DFT results

orthorhombic Y7In3N2 [#65]
functional: r²SCAN
volume: 23 Å³/atom